Simulation summary

RPBE ΔSCF on r²SCAN+rVV10 geometries predicts that a C atom (bonded to 3 H and C; one of 2 alike) of intact adsorbed HNEt2 on Ir(111) (clean surface) (coverage 0.98 per nm²) (remark: not checked against measurements) has a core-level C 1s binding-energy shift (relative to C bonded to 3 H and C in gaseous HNEt2, after adding the adsorbate-free surface's work function) of -0.64 eV. harmonic transition-state theory on rev-vdW-DF2 predicts that the reaction Mo(C6H6)2* + O* → Mo(C6H6)* + cyclo[CH(O)CHCHCHCHCH]* on Mo(110) precovered with 4.6 O per nm² (1.75 nm² cell) (remark: this method missed its lab check on clean surfaces' barriers; the path may rise further; only an estimate, as no saddle converged; may be too fast, as any rise to the separated fragments isn't counted) has a log10 of the site-normalized forward rate constant in s⁻¹ at unit coverages, 200 °C of -1.5, a log10 of the site-normalized forward rate constant in s⁻¹ at unit coverages, 300 °C of 0.8 and a log10 of the site-normalized forward rate constant in s⁻¹ at unit coverages, 400 °C of 2.4. detailed balance with unit sticking on optB88-vdW//rev-vdW-DF2 gives Al(iPr-amd)Cl2 adsorbed on Al/Cu-terminated θ-CuAl2(101) (iPr-amd: N,N'-diisopropylacetamidinate) (remark: the same calculation in rev-vdW-DF2 missed its lab check on binding energies) a log10 of the thermal desorption rate constant k_des in s⁻¹ at 200 °C of 7.1, a log10 of the thermal desorption rate constant k_des in s⁻¹ at 300 °C of 9.2 and a log10 of the thermal desorption rate constant k_des in s⁻¹ at 400 °C of 10.7. r²SCAN on r²SCAN+rVV10 geometries gives an F atom (in F5W; bonded to W; accepting an H bond from O; one of 4 alike) of the adsorbed product of the step O-H* + WF6 → O-WF5* + HF on wurtzite ZnO(10-10) hydroxylated to 3.0 terminal and 3.0 bridging OH plus 3.0 adsorbed H2O per nm² (coverage 0.75 per nm²) (remark: the product may have lower forms; less sure, as electrons probably drifted into a level that the hole pulls down) a Q_Bader of F (final state, incl. core-hole charge) of 0.03 e and a Bader electrons gained by the adsorbate upon core-hole creation (overestimates the charge transfer) of 0.19. HISS predicts that the point defect N(O) in A-type lanthana (net spin 1 μB at charge +4 and 2 μB at charge +3, in a metastable form at charge +4) (remark: may be a broken-symmetry spin state; one charge is never the lowest (negative U)) has a total mass-weighted distortion ΔQ (+4/+3) of 3.66 amu^½ Å and a ΔR_max between charge states +4 and +3 of 0.11 Å. r²SCAN ΔSCF on HSE06 geometries predicts that an O atom (bonded to 1 H at 0.98 Å, 2 Hf at 2.19 to 2.48 Å and 1 Zr at 2.32 Å; bonded to the added H; 2.1 Å into the amorphous Hf0.5Zr0.5O2 from the SiO2/Hf0.5Zr0.5O2 interface nearest the channel's lower face) at interstitial H (charge +1; 1.4 Å into the amorphous Hf0.5Zr0.5O2 from the SiO2/Hf0.5Zr0.5O2 interface nearest the channel's lower face) in a stack of Hf0.5Zr0.5O2/SiO2 on Si(001) (remark: atoms' shifts narrowly missed their lab check; one small model of the interface; a final state kept from drawing electrons into an empty level; without the defect, a final state kept from drawing electrons into an empty level) has a XPS binding-energy shift of O 1s from the same atom's defect-free value of 1.87 eV. ωB97M-V/SMD//B3LYP-D4 predicts that the aqueous cleavage of the Si-O bond of Si(CH3)2(OH)-OSiH3 (a cluster model of a low-k organosilicate) by HO2⁻ (keeping its O-O bond) (3 further explicit waters, etchant at 1 mol/L, associative path) (remark: this method missed its lab check; the change with temperature is unreliable) has an overall free-energy barrier ΔG‡ (80 °C, largest climb from the reactants or any earlier minimum) of 63.9 kJ/mol and a log10 of the pseudo-first-order Eyring rate constant per bond in s⁻¹ at 80 °C and 1 mol/L etchant of 3.4. DD-PBE0 on HSE06 geometries predicts that La(Zr)-V(O) in monoclinic zirconium dioxide (space group P2_1/c) (charge 0, spin 1/2, on the O site with 3 Zr at a mean 2.09 Å, about C1 symmetry, nucleus: Zr with 7 O at 2.04 to 2.29 Å, 3.46 Å from the atom with the most spin) (remark: hardly checked against measurements for such a metal; much of the isotropic part may be the PAW potential's error; the isotropic part is numerically unsure by about 3 MHz; the orbital term is left out, and may be large; the isotropic part lacks core polarization) has an isotropic component of the ⁹¹Zr hyperfine tensor of -8.31 MHz. DFT (r2SCAN) gives an interstitial Ru solute atom in hydrogenated amorphous silicon carbonitride SiCN:H (21% H) (charge +3, mean over cells' lowest sites) (remark: the glass is a bond-switching model; charge or spin leaves the guest in some cells; the guest binds to a flaw of the glass in some cells) a net Bader charge of Ru of 0.20 e and a total spin magnetic moment of 2 μ_B. optB88-vdW//rev-vdW-DF2 predicts that the reaction Al(C2H5)2(EtCp)* → Al(C2H5)(EtCp)* + C2H5* on Al-terminated NiAl(100) (remark: the same calculation in rev-vdW-DF2 missed its lab check) has an energy of the activated complex relative to the reactant in the gas phase of -2.45 eV. RPBE//r²SCAN+rVV10 predicts that the reaction Sr* + 2 F* + PMe3(g) → Sr vacancy + SrF2(PMe3)(g) at a top Sr atom (originally bonded to 7 F) on (111) SrF2 (1.29 nm² cell) (remark: not checked against measurements) has an overall reaction energy per atom removed of 4.53 eV. PBEsol on rescaled r²SCAN geometries predicts that an additional Cl atom in a-TiN (in one cell, at the highest saddle of the easiest endless path, with nearby atoms Ti 2.34, Ti 2.39, Ti 2.44, N 2.55, N 2.60, Ti 2.62, N 2.68, Ti 2.97 Å away, without zero-point energy) (remark: not checked against measurements; one hop may have a higher saddle; an unconverged hop may be higher; for H in metallic glasses such barriers are mostly above the measured ones; a learned potential made the glass) has an Ea,perm (per atom, vs. Cl2 gas) of 1.84 eV.